First-principles data

Crystal  Symmetry  Case  Method  Remark  Result
bare amorphous InGaZnO4  -  etch step *In + *OH + HBr(g) → *In-Br + H2O(g) (HBr turning OH into H2O, with its Br going to In; once the site has reacted with 1 HBr), 1.16 nm² cell  transition-state theory on HSE06-D3(BJ)//r²SCAN+rVV10  not checked against measurements; one patch of a glass that a learned potential made; the reference surface relaxed to a lower form  lg(r/s⁻¹) per free surface site at 600 °C, starting from the gas at a pressure of 1 Torr 3.9; log10 of the surface reaction rate constant in s⁻¹ at 25 °C, from the adsorbed state 5.9; log10 of the surface reaction rate constant in s⁻¹ at 250 °C, from the adsorbed state 8.7; log10 of the surface reaction rate constant in s⁻¹ at 600 °C, from the adsorbed state 10.2
gas-phase dissociative electron attachment e⁻ + B(CH2SiMe3)Cl2 → B(CH2SiMe3)Cl⁻ + Cl  -  -  ωB97M-V//ωB97X-D3(BJ)  not checked against measurements  thermodynamic threshold (T = 0 K) 4.57 eV
4H-SiC  P63mc  F on C's site, on the quasi-cubic site of C, net spin 0 μB at charge +3 and 1 μB at charge +2, in a metastable form at charge +3  r2SCAN  one charge is never the lowest (negative U); such values missed their lab check  reorganization energy in charge state +3, from the optimized geometry of charge state +2 0.69 eV; Huang–Rhys factor on the q = +3 potential energy surface, starting from the q = +2 structure 20; effective vibrational energy ħΩ of the charge +3 state along the +3/+2 configuration coordinate 31 meV; reorganization energy in charge state +2, from the optimized geometry of charge state +3 0.37 eV; Huang–Rhys factor on the q = +2 potential energy surface, starting from the q = +3 structure 9.7; effective vibrational energy ħΩ of the charge +2 state along the +3/+2 configuration coordinate 31 meV
SiH adsorbed on Rh(111)  -  -  optB88-vdW//rev-vdW-DF2  the same calculation in rev-vdW-DF2 missed its lab check  formation energy referenced to gas-phase SiH<sub>4</sub> and H<sub>2</sub> -1.73 eV
monoclinic ZrO2  P21/c  S on O's site, on the 4e site with 3 Zr + 1 O neighbours at a mean 2.21 Å  HSE06  an unsure finite-size correction; the host's gap may be too narrow  E(6+/4+) - E<sub>VBM</sub> 1.42 eV; E<sub>CBM</sub> - E(6+/4+) 3.84 eV
atomic Cl adsorbed on bare C54-TiSi2(001)  -  adsorbate loading of 0.64 per nm²  rev-vdW-DF2  the clean slab may have lower forms; the thin slab distorts; the surface is metastable, as it has a lower form; a bond of the surface opens  shortest Cl_ads–Ti_surf bond distance 2.48 Å
acetylacetone (enol) adsorbed on hydroxylated anatase TiO2(001), with 4.7 terminal OH per nm²  -  coverage 0.78 per nm², intact  HSE06-D3//r²SCAN+rVV10  not checked against measurements; the real surface's reconstruction is left out  E<sub>slab</sub>+ads − E<sub>slab</sub> − E<sub>ads</sub>,free -1.03 eV
Si(100)(2×1) with H–Si–Si–H dimers after taking up 1.7 × 10¹⁴ HCl/cm²  -  recoil ejection of SiH2 from the surface, SiH<sub>2</sub> with 2 Si-Si bonds to the surface given 6.457 eV of translational energy straight out along the normal, its Si starting 1.82 Å under the highest atom, single run in a 1.18 nm² cell at 0 K  r²SCAN molecular dynamics  -  out-of-plane translational kinetic energy of the SiH<sub>2</sub> group at time 8.46 fs 5.52 eV; out-of-plane translational kinetic energy of the SiH<sub>2</sub> group at time 18.2 fs 3.71 eV; out-of-plane translational kinetic energy of the SiH<sub>2</sub> group at time 29.19 fs 2.10 eV; out-of-plane translational kinetic energy of the SiH<sub>2</sub> group at time 47.46 fs 0.61 eV; out-of-plane translational kinetic energy of the SiH<sub>2</sub> group at time 83.46 fs 0.16 eV; out-of-plane translational kinetic energy of the SiH<sub>2</sub> group at time 141.5 fs 0.11 eV
(100) germanium with a 2×1 dimer reconstruction and every dimer atom singly H-terminated  -  etch step (*Ge)2(*GeH)GeF + H2O(g) → (*Ge)2GeF(OH) + *GeH2 (H2O breaking the Ge-Ge dimer bond), periodic slab with a lateral area of 1.28 nm²  HSE06-D3(BJ)//r²SCAN+rVV10  not checked against measurements  adsorption energy ΔE<sub>ads</sub> of the unreacted species (more negative = more strongly bound) -0.33 eV; ΔE<sub>rxn</sub> from isolated reactants to product -0.18 eV
H-elimination step cyclo[CCH<sub>2</sub>CH<sub>2</sub>CH(O)CHCH<sub>2</sub>CH<sub>2</sub>CH]* → cyclo[CCH(O)CH<sub>2</sub>CH<sub>2</sub>CCHCH<sub>2</sub>CH<sub>2</sub>]* + H* on an Ru(0001) slab  -  -  optB88-vdW//rev-vdW-DF2  not checked against measurements  reaction energy at infinite separation of the adsorbed species -0.20 eV
the aqueous cleavage of the Si-O bond of Si(OSi(OH)3)2(OH)-OSi(OH)3 (a cluster model of SiO2) by HF2⁻  -  3 further explicit waters, etchant at 1 mol/L, associative path  r²SCAN-D4/SMD//B3LYP-D4  this method missed its lab check  overall free-energy barrier ΔG‡ (25 °C, largest climb from the reactants or any earlier minimum) 51.1 kJ mol⁻¹; per-bond log10 TST rate (rate in s⁻¹) for 1 M etchant at T = 25 °C 3.8
the bcc W(110) / 3 atomic planes of Ta-terminated rock-salt TaN(111) / bcc W(110) junction  -  listed from the bottom up, matched at 6:5:6 surface cells, strained by up to 1.3%, each crystal's close-packed rows turned from the last one's by 19° then 19°  r2SCAN  an idealized interface  interlayer distance from the underlying W to the TaN 2.41 Å; min. W-N interatomic distance, W/TaN (bottom interface) 3.68 Å; min. W-Ta interatomic distance, W/TaN (bottom interface) 2.64 Å